Simulation summary

AuFeNi in Imm2; DFT-r2SCAN; magnetization: 1.13 T; DOS spin polarization at EF: -46 %
B2Ru3Zr in P6/mmm; DFT-r2SCAN; interband part of Im ε(ω) at a photon energy of 0.5 eV: 34; interband part of Im ε(ω) at a photon energy of 0.75 eV: 26; interband part of Im ε(ω) at a photon energy of 1 eV: 28; interband part of Im ε(ω) at a photon energy of 1.25 eV: 29; interband part of Im ε(ω) at a photon energy of 1.5 eV: 28; interband part of Im ε(ω) at a photon energy of 2 eV: 17
Ga12Y3Zn in P4/mmm; DFT-r2SCAN; number of electrons in occupied 4p states per Ga atom: 2.0; occupied Ga 4p band centre relative to EF: -3.62 eV
Sr4PdPt in P4/mmm; DFT-r2SCAN; bare intraband plasma frequency ħω_p: 1.73 eV; minimum principal-axis bare plasma energy ħω_p,min: 1.65 eV; lowest plasmon frequency: 4.37 eV; energy width of the transparent range above the plasmon: 0.00 eV; −Re(ε)/Im(ε) at a wavelength of 633 nm: 0.83; solar energy absorption of an opaque layer: 42 %